First-principles data

According to transition-state theory on HSE06-D3(BJ)//r2SCAN+rVV10, bis(ethylcyclopentadienyl)ruthenium adsorbed on a full inhibitor layer of aniline (bound by aniline → aniline*; 3.3 per nm²) on a-HfO2 with 6.7 F/nm² (supercell area of 1.19 nm²) (remark: not checked against measurements; one patch of a glass that a learned potential made; the slab has a lower form; with estimated vibrations) has an Arrhenius desorption activation energy of the intact molecule at 250 °C of 0.78 eV, a log10 of the rate constant for non-dissociative desorption in s⁻¹ at 150 °C of 8.9, a log10 of the rate constant for non-dissociative desorption in s⁻¹ at 250 °C of 10.7 and a log10 of the rate constant for non-dissociative desorption in s⁻¹ at 350 °C of 11.9.